- Li4Sr3Sb4 in Immm, No. 71, r2SCAN-relaxed structure, a < b < c: LAK + Boltzmann transport with a constant mean free path (remark: not checked against measurements; without dispersion, so weakly bound layers or chains may lie too far apart; its Fermi surface is small, so slight doping could change this greatly) orbital MR (B ⊥ I, Bλ = 100 T nm, three-axis average) 2.3 %, orbital MR (B ⊥ I, Bλ = 1000 T nm, three-axis average) 120 %, three-axis-averaged longitudinal orbital magnetoresistance at Bλ = 100 T·nm 0.29 %, three-axis-averaged longitudinal orbital magnetoresistance at Bλ = 1000 T·nm 2.1 %
- Hf2PdH2 in I4/mmm, No. 139, crystal structure from r2SCAN: r2SCAN + SOC + Boltzmann transport with a constant mean free path (remark: not checked against measurements) orbital MR (B ⊥ I, Bλ = 100 T nm, three-axis average) 0.86 %, orbital MR (B ⊥ I, Bλ = 1000 T nm, three-axis average) 32 %, three-axis-averaged longitudinal orbital magnetoresistance at Bλ = 100 T·nm 0.36 %, three-axis-averaged longitudinal orbital magnetoresistance at Bλ = 1000 T·nm 12 %
- SrPdGa3 in Cmcm, No. 63, structure optimized with r2SCAN, axes chosen so that b > a > c: r2SCAN + Boltzmann transport with a constant mean free path (remark: not checked against measurements) orbital MR (B ⊥ I, Bλ = 100 T nm, three-axis average) 2.8 %, orbital MR (B ⊥ I, Bλ = 1000 T nm, three-axis average) 52 %, three-axis-averaged longitudinal orbital magnetoresistance at Bλ = 100 T·nm 1.5 %, three-axis-averaged longitudinal orbital magnetoresistance at Bλ = 1000 T·nm 24 %
- C15 Al2Ca in Fd-3m, No. 227, crystal structure from r2SCAN: HSE06 + Boltzmann transport with a constant mean free path (remark: not checked against measurements) orbital MR (B ⊥ I, Bλ = 100 T nm, three-axis average) 1.6 %, orbital MR (B ⊥ I, Bλ = 1000 T nm, three-axis average) 46 %, three-axis-averaged longitudinal orbital magnetoresistance at Bλ = 100 T·nm 0.74 %, three-axis-averaged longitudinal orbital magnetoresistance at Bλ = 1000 T·nm 14 %
- Au2Al in Pnma, No. 62, structure optimized with r2SCAN, axes chosen so that c > a > b: HSE06 + Boltzmann transport with a constant mean free path (remark: not checked against measurements) orbital MR (B ⊥ I, Bλ = 100 T nm, three-axis average) 3.6 %, orbital MR (B ⊥ I, Bλ = 1000 T nm, three-axis average) 71 %, three-axis-averaged longitudinal orbital magnetoresistance at Bλ = 100 T·nm 1.9 %, three-axis-averaged longitudinal orbital magnetoresistance at Bλ = 1000 T·nm 37 %
- ScAlGe in Cmcm, No. 63, r2SCAN-relaxed structure, a < c < b: LAK + Boltzmann transport with a constant mean free path (remark: not checked against measurements) orbital MR (B ⊥ I, Bλ = 100 T nm, three-axis average) 1.3 %, orbital MR (B ⊥ I, Bλ = 1000 T nm, three-axis average) 36 %, three-axis-averaged longitudinal orbital magnetoresistance at Bλ = 100 T·nm 0.51 %, three-axis-averaged longitudinal orbital magnetoresistance at Bλ = 1000 T·nm 14 %
- SrPtSb in P-6m2, r2SCAN structure: r2SCAN + Boltzmann transport with a constant mean free path (remark: not checked against measurements; without dispersion, so weakly bound layers or chains may lie too far apart) orbital MR (B ⊥ I, Bλ = 100 T nm, three-axis average) 0.13 %, orbital MR (B ⊥ I, Bλ = 1000 T nm, three-axis average) 8.3 %, three-axis-averaged longitudinal orbital magnetoresistance at Bλ = 100 T·nm 0.034 %, three-axis-averaged longitudinal orbital magnetoresistance at Bλ = 1000 T·nm 2.0 %
- FeB-type TiSi in Pnma, No. 62, r2SCAN-relaxed structure, b < c < a: r2SCAN + Boltzmann transport with a constant mean free path (remark: not checked against measurements) orbital MR (B ⊥ I, Bλ = 100 T nm, three-axis average) 4.3 %, orbital MR (B ⊥ I, Bλ = 1000 T nm, three-axis average) 130 %, three-axis-averaged longitudinal orbital magnetoresistance at Bλ = 100 T·nm 1.8 %, three-axis-averaged longitudinal orbital magnetoresistance at Bλ = 1000 T·nm 35 %